[PBEsol against the same mixture relaxed again] cubic ScHf3N4 (Pm-3m, No. 221), compare: mixture: energy in PBEsol above the mixture of its competing phases = -3 meV per atom
[PBEsol against the same mixture relaxed again] orthorhombic LaCo5Ge3 (Cmcm, No. 63), compare: mixture: energy in PBEsol above the mixture of its competing phases = 34 meV per atom
[PBEsol against the same mixture relaxed again] rhombohedral ordered Hf0.8Ti0.2C (R-3m, No. 166), compare: mixture: energy in PBEsol above the mixture of its competing phases = 28 meV per atom
[PBEsol against the same mixture relaxed again] CaNiIn4 (Cmcm), compare: mixture: energy in PBEsol above the mixture of its competing phases = -3 meV per atom
[PBEsol against the same mixture relaxed again] antiperovskite Ca3AuN, compare: mixture: energy in PBEsol above the mixture of its competing phases = 32 meV per atom
[PBEsol against the same mixture relaxed again] CoHf2N2 (I4/mmm), compare: mixture: energy in PBEsol above the mixture of its competing phases = -17 meV per atom
[PBEsol against the same mixture relaxed again] orthorhombic MnFe2Ge3 (Cmmm, No. 65), compare: mixture: energy in PBEsol above the mixture of its competing phases = -110 meV per atom